Computed values

monoclinic NaMn$_{3}$SbO$_{6}$ (C2, monoclinic); r2SCAN+U; cell volume per atom: 12 Å³ per atom
defect chalcopyrite zinc thiogallate; HSE06 hybrid DFT; calculated smallest valence-to-conduction band separation at the same k-point: 3.61 eV
KNaS (P4/nmm); r2SCAN meta-GGA; cell volume per atom: 26 Å³ per atom
cubic HfVF$_{6}$ (Fm-3m, cubic); HSE06 hybrid DFT; calculated smallest valence-to-conduction band separation at the same k-point: 4.01 eV
SrFe2N3 (Cc); r2SCAN meta-GGA; cell volume per atom: 13 Å³ per atom
tetragonal Cs$_{5}$Zr$_{2}$I$_{2}$F$_{11}$ (I4/mmm, tetragonal); HSE06 hybrid DFT; calculated smallest valence-to-conduction band separation at the same k-point: 4.63 eV
monoclinic Ag$_{3}$SiF$_{7}$ (Cm, monoclinic); HSE06 hybrid DFT; calculated energy gap: 3.4 eV
tetragonal Ac$_{2}$Ti$_{3}$O$_{9}$ (P4/mmm, tetragonal); r2SCAN meta-GGA; magnetic moment: 0.0 Bohr magnetons per atom
tetragonal CeMnAsO (P4/nmm, tetragonal); r2SCAN meta-GGA; formation energy per atom: -2.1 eV per atom
tetragonal ScNiIr$_{2}$B (P4/mbm, tetragonal); r2SCAN meta-GGA; D$_{calc}$: 13.14 g/cm³; cohesive energy per atom: 6.55 eV per atom; total DOS at the Fermi energy: 0.39 per eV per atom
monoclinic NaAgF$_{3}$ (Cc, monoclinic); r2SCAN meta-GGA; largest atomic magnetic moment: 0.50 μ_B; μ$_{0M}$: 0.00 T
monoclinic C$_{4}$O$_{2}$S$_{4}$ (P2$_{1}$/c, monoclinic); r2SCAN+D4; D$_{calc}$: 1.99 g/cm³; ΔE vs. competing phases: 279 meV per atom
triclinic PbMgSiO$_{4}$ (P1, triclinic); GGA-PBE; calculated energy gap: 3.6 eV
AcTeBr (P4/nmm); r2SCAN+D4; magnetic moment: 0.0 Bohr magnetons per atom
tetragonal MnRuSn$_{4}$ (I422, tetragonal); r2SCAN meta-GGA; cell volume per atom: 20 Å³ per atom
Cu2ZnB2S5 (Cm); HSE06 hybrid DFT; calculated smallest valence-to-conduction band separation at the same k-point: 1.61 eV; D$_{calc}$: 4.07 g/cm³; ΔE vs. competing phases: 78 meV per atom
tetragonal Pr$_{6}$Fe$_{13}$Cu (I4/mcm, tetragonal); r2SCAN meta-GGA (remark: 4f levels left out); calculated energy gap: 0.0 eV
pyrite-type MgSe2 (Pa-3); HSEsol; calculated smallest valence-to-conduction band separation at the same k-point: 2.83 eV; D$_{calc}$: 4.60 g/cm³; ΔE vs. competing phases: -33 meV per atom
MnF2 (Fd-3m); r2SCAN meta-GGA; largest atomic magnetic moment: 4.03 μ_B; μ$_{0M}$: 0.00 T; ferromagnetic stabilization energy relative to the lowest competing magnetic order: -51 meV per magnetic atom; vs experiment: MnF2 (rutile, P42/mnm): ordered moment = 5 μB (for Mn)
orthorhombic PdNb$_{2}$S$_{4}$ (Pbam, orthorhombic); r2SCAN+rVV10; formation energy per atom: -0.7 eV per atom
NaCo2Ge2 (I4/mmm); r2SCAN meta-GGA; cell volume per atom: 16 Å³ per atom
monoclinic ditellurium chloride (C2/m, monoclinic); r2SCAN+D4; magnetic moment: 0.0 Bohr magnetons per atom
rhombohedral CoFe$_{2}$CrO$_{6}$ (R3, rhombohedral); r2SCAN+U; D$_{calc}$: 5.49 g/cm³; ΔE vs. competing phases: 49 meV per atom
tetragonal CsLaMn$_{4}$N$_{4}$ (P4/mmm, tetragonal); r2SCAN meta-GGA; formation energy per atom: -0.5 eV per atom